Simulation summary

formula	symmetry	system	functional	remark	result
LiAlTe2O8	C2/m, no. 12	-	SevenNet-0+D3(BJ) (machine-learned potential)	-	volume 12 Å³ per atom
Cd5HgSe4Te2	P3m1	-	PBEsol	-	lowest optical phonon at the zone centre (negative if imaginary) 17.45 cm⁻¹
Al7N3Sb4	R3, no. 146	-	v2-sregTM	-	hole mass (harmonic mean over directions) 0.915 m_e
Cd2Zn2SSe3	R3m, no. 160	-	MACE-MPA-0 (machine-learned potential)	-	elastic constant C44 13.91 GPa; Poisson's ratio (Hill average) 0.337; longitudinal speed of sound in a polycrystal 3.765 km/s; transverse speed of sound in a polycrystal 1.868 km/s; elastic Debye temperature 211.0 K
MnCo2Sn3	Cmmm	+2% biaxial strain in the (100) plane	PET-OMat-S (machine-learned potential)	-	volume 19 Å³ per atom
LiCaCoH6	F-43m, no. 216	(110) biaxial strain, ε = -1%	PBEsol	without LO-TO splitting	highest zone-center phonon frequency 1892 cm⁻¹
Cu2Si	Fm-3m, no. 225	-	HSE06	-	density of states within about 0.2 eV of the Fermi level 0.309 states/eV per atom; mean Fermi velocity 12.67 10⁵ m/s; shear modulus (Hill average) 33.26 GPa; Young's modulus (Hill average) 90.82 GPa; elastic constant C11 144.1 GPa; elastic constant C12 96.30 GPa
Au2InZn3	P-4m2	on the lattice of Au2InAl3	r2SCAN	-	resistivity at 300 K 11 μΩ cm
Ga2BNAs2	Cm, no. 8	-	r2SCAN	-	calculated band gap 0.0 eV
Ca2AlTaO6	Fm-3m, no. 225	-	PBEsol	-	lowest optical phonon at the zone centre (negative if imaginary) -198.4 cm⁻¹; mean electronic relative permittivity 4.417; long-wavelength refractive index (mean over directions) 2.102; birefringence (extraordinary less ordinary index) 0.000
CsCl-type cobalt monosilicide	Pm-3m, no. 221	+4.5% shear deformation between [001] and [110]	r2SCAN	-	mean distance to the nearest neighbour 2.342 Å; shortest distance from Co to its first shell of neighbours 2.342 Å; longest distance from Co to its first shell of neighbours 2.444 Å
calcium fluorotitanate	Fm-3m, no. 225	uniaxially strained by +1% along [110]	PBEsol	-	static dielectric constant 7